r²SCAN+rVV10 predicts that a free-standing (010) film of 6 cation layers cut from polar orthorhombic (Pca21) Hf0.5Zr0.5O2 (polar axis c, Hf and Zr in alternate planes, 1×2 cell, bare) (remark: not checked against measurements; it may have no barrier to the lower form; only metastable) has an interlayer separation Δz between cation planes 1 and 2 (plane 1 on the higher-vacuum-level side) of 2.515 Å, an interlayer separation Δz between cation planes 2 and 3 (plane 1 on the higher-vacuum-level side) of 2.612 Å, an interlayer separation Δz between cation planes 3 and 4 (plane 1 on the higher-vacuum-level side) of 2.414 Å, an interlayer separation Δz between cation planes 4 and 5 (plane 1 on the higher-vacuum-level side) of 2.696 Å and an interlayer separation Δz between cation planes 5 and 6 (plane 1 on the higher-vacuum-level side) of 2.271 Å.